DFT results

DFT-LDA gives a neutral vacancy on the magnesium sublattice (site 2 of 4) in Mg<sub>7</sub>ZnO<sub>8</sub> (space group Pmmm) (calculated in a cell of 32 atoms) a total spin magnetic moment of the cell of 1.999 μB and a maximum local spin moment of 0.231 μB.